Computed values

formula, symmetry, functional, density of states N(E) averaged over approximately E_F ± 0.4 eV [states/eV per atom]
IrO2, Pa-3, WC, 0.615